Within r2SCAN, MgAg₂Sn (space group Fm-3m) is found to have an atomic volume of 19.5 Å³ per atom.

Within r2SCAN, Sr₃YIr₈ (space group R3m) is found to have a calculated density of 13.97 g/cm³, an E_hull (compound itself excluded from the hull) of 41 meV atom⁻¹, a cohesive energy per atom of 6.00 eV per atom and a density of states at the Fermi energy of 0.72 per eV per atom.

Within r2SCAN, from the optical spectrum, ZrNi₄Zn (space group F-43m) is found to have a Drude plasma energy ħω_p of 2.98 eV.

Cu₂NiSiO₅ (space group C2/c) was studied in r2SCAN+U, where its heat of formation equals -1.44 eV per atom.

Within QSGW, Ag₂CdGeTe₄ (space group I-4) is found to have an Eg^dir (QSGW) of 1.19 eV.

AgMg₂AlTe₄ (space group I-42m) was studied in r2SCAN, where its G-modulus equals 15 GPa and its modulus of elasticity in tension equals 40 GPa.

Within Boltzmann equation in the hybrid HSE06, Si₈Te₇Se (space group R3m) (temperature: 300) (remark: k-mesh untested) is found to have an average lattice thermal conductivity at 300 K from the Boltzmann transport equation (HSE06) of 3.78 W m-1 K-1, a lattice thermal conductivity along the least conductive direction at 300 K (BTE, HSE06) of 2.52 W m-1 K-1 and a ratio of largest to smallest principal lattice thermal conductivity at 300 K from the phonon Boltzmann equation at the HSE06 level of 1.75.

Within r2SCAN, Ag₂HgSiS₄ (space group I-42m) is found to have a heat of formation of -0.41 eV per atom.

MgCd₂Te₃ (space group Cc) was studied in r2SCAN+rVV10, where its magnetization M equals 0.00 μB/atom.

Within Boltzmann equation in r2SCAN, with Sr's mass set to 300, SrSm₂O₄ (space group Fd-3m) (temperature: 600, mass of: Sr, mass: 300.0) is found to have a relative coherence contribution to the lattice thermal conductivity at 600 K (BTE, r2SCAN, one element's mass changed) of 10.71 %, a four-phonon scattering fraction for heat-carrying modes at 600 K from the Boltzmann transport equation with r2SCAN and an altered atomic mass for one element of 6.7 %, a phonon MFP at 50% κL accumulation at 600 K from the r2SCAN BTE with the atomic mass of one element modified of 48.3 nm, a κph,a (600 K, r2SCAN BTE, modified mass for one atomic species) of 4.78 W m-1 K-1, a b-axis lattice thermal conductivity at 600 K (BTE, r2SCAN) with the atomic mass of one element changed of 4.78 W m-1 K-1 and a κL along c at 600 K (r2SCAN BTE, mass of one atomic species changed) of 4.78 W m-1 K-1.

Co2P-type MnFeP was studied in r2SCAN, where its principal plasma energy ratio ħω_p,mid/ħω_p,max equals 0.79, its fraction of incident solar radiation absorbed by a flat surface equals 46 %, its visible light transmission (VLT) at 200 nm film thickness equals 0.00 %, its plasmonic quality factor −ε1/ε2 at 555 nm equals 0.00, its spectral reflectance at 555 nm equals 55 % and its polarised reflectance contrast ΔR at 555 nm equals 5 points.

Within r2SCAN, the (11-20) face of LaMn₂Ni₃ (space group P6/mmm) is found to have a surface energy σ of 1.64 J/m^2.

Ag2MgGeS4 (space group Pc) (temperature: 900, bands: hse06, carriers: electrons, doping: 19) was studied in strained cells' levels (r2SCAN, without spin-orbit coupling), where its electron deformation potential equals 4.4 eV.

Within r2SCAN, HfZr₂N (space group Cmc2₁) is found to have an atomic volume of 17.9 Å³ per atom.

Within r2SCAN, from the Fermi surface, TaBe (space group Cmcm) is found to have a mean free-carrier plasma frequency ωpl of 5.26 eV.

Within r2SCAN, CaRhSn₂ (space group Cmcm) is found to have a calculated density of 7.11 g/cm³, an E_hull (compound itself excluded from the hull) of -31 meV atom⁻¹, a cohesive energy per atom of 4.21 eV per atom and a density of states at the Fermi energy of 0.35 per eV per atom.